According to rev-vdW-DF2, the As_Nb defect 3.3 Å beneath the Si-terminated (10-12) surface of NbSi2 (remark: this method missed its lab check on pure metals; metastable, as a structure with a displaced host atom lies lower; reference state: metastable, as a structure with a displaced host atom lies lower) has a ΔE_seg (this site minus the equivalent site at 4.1 Å depth) of -0.27 eV.
At the DFT-r2SCAN level, Y_Ru at the (111) CTB in cubic ruthenium in Fm-3m, #225 (remark: not checked against measurements; the reference site may not be converged) shows an E_seg at the site nearest the fault plane, negative for binding of 0.554 eV and a segregation energy at the lowest-energy site near the fault (negative = bound) of -0.135 eV.
According to r2SCAN (VASP), the As_Si substitutional defect at a (0001) double Shockley SF (DSSF) with (6,2) stacking in hexagonal silicon carbide in P63mc, #186 (4H, Zhdanov sequence towards the Si face, q = +1) (remark: not checked against measurements; uncertain by about 0.01 eV from the potential step across the fault) has an energy change on moving the guest from a bulk cubic site on its lower-energy side of the polar fault to the site nearest the fault plane (negative if bound) of 0.088 eV and an energy change on moving the guest from a bulk cubic site on its lower-energy side of the polar fault to the lowest-energy site near the fault (negative if bound) of 0.023 eV.
According to r2SCAN+rVV10 on rescaled rev-vdW-DF2 geometries, I_Si in RhSi(011) (MnP type, Si termination, depth 1.4 Å) (indexed with b < a < c) (remark: the same calculation in rev-vdW-DF2 missed its lab check on pure metals; metastable, as the impurity lies over 1 eV lower away from the site; reference state: a whole plane shifted sideways, so it may depend on the slab's size) has a ΔE_seg (this site minus the equivalent site at 4.2 Å depth) of -0.13 eV.
At the HSE06 on r2SCAN geometries level, Sn substituting for Ga at the (110) antiphase boundary in cubic gallium arsenide in F-43m, #216 (after a lateral shift from the ideal structure, charge state +1) (remark: not checked against measurements) shows an E_seg at the site nearest the fault plane, negative for binding of -0.277 eV.
According to DFT-r2SCAN, Cd on Al's site at the prismatic stacking fault on (11-20) in AlN in P63mc (with a shift of 1/2[1-101], charge -1) (remark: not checked against measurements) has an E_seg at the site nearest the fault plane, negative for binding of -0.502 eV.
According to PBEsol on r2SCAN geometries, S_C at the (111) CTB in cubic carbon in Fd-3m, #227 (defect charge of 0) (remark: not checked against measurements) has an E_seg at the site nearest the fault plane, negative for binding of -0.281 eV.
At the PBEsol on r2SCAN geometries level, Sn substituting for As at the (110) antiphase boundary in cubic aluminum arsenide in F-43m, #216 (after a lateral shift from the ideal structure, charge state -1) (remark: not checked against measurements; the reference site may not be converged) shows an E_seg at the site nearest the fault plane, negative for binding of -0.729 eV.
According to PBEsol on r2SCAN geometries, B_Si at the (001) stacking fault in orthorhombic titanium disilicide in Fddd, #70 (displacement vector 1/4[110], lattice parameters b < a < c) (remark: not checked against measurements) has an E_seg at the site nearest the fault plane, negative for binding of 0.109 eV and a segregation energy at the lowest-energy site near the fault (negative = bound) of 0.034 eV.
According to PBEsol on r2SCAN geometries, germanium replacing ruthenium at the fault corresponding to the peak of the [001](110) GSFE curve of cubic ruthenium aluminide in Pm-3m, #221 (remark: not checked against measurements; the straight path's top, though a path that relaxes sideways is lower) has an E_seg at the site nearest the fault plane, negative for binding of -0.013 eV and a segregation energy at the lowest-energy site near the fault (negative = bound) of 0.008 eV.
According to rev-vdW-DF2, Sn replacing one Ni atom in the topmost atomic layer of the Ni-terminated (100) surface of δ-Ni2Si (indexed with b < a < c) (remark: this method missed its lab check on pure metals) has a ΔE_seg (this site minus the equivalent site at 4.4 Å depth) of -3.61 eV.
At the DFT-r2SCAN level, Ge_Pt at the (111) CTB in cubic platinum in Fm-3m, #225 (remark: not checked against measurements) shows an E_seg at the site nearest the fault plane, negative for binding of -0.021 eV.
At the DFT-r2SCAN level, Ti-site Ni at the energy barrier top for 1/2[1-10] shear on (110) in cubic titanium nitride in Fm-3m, #225 (remark: not checked against measurements; the reference site may not be converged; the guest's magnetic state differs between sites) shows an E_seg at the site nearest the fault plane, negative for binding of -0.787 eV.
According to PBEsol on rescaled r2SCAN geometries (VASP), Te_Al at the (111) intrinsic stacking fault in cubic aluminum in Fm-3m, #225 (remark: not checked against measurements) has an E_seg at the site nearest the fault plane, negative for binding of -0.162 eV.
At the PBEsol on rescaled r2SCAN geometries (VASP) level, Al on Ge's site at the extrinsic stacking fault on (111) in Ge in Fd-3m (charge -1) (remark: not checked against measurements) shows an E_seg at the site nearest the fault plane, negative for binding of 0.004 eV and a segregation energy at the lowest-energy site near the fault (negative = bound) of 0.006 eV.
According to HSE06 on r2SCAN geometries, Sc on In's site at the I1 stacking fault on (0001) in InN in P63mc (charge 0) (remark: not checked against measurements) has an E_seg at the site nearest the fault plane, negative for binding of 0.018 eV and a segregation energy at the lowest-energy site near the fault (negative = bound) of 0.001 eV.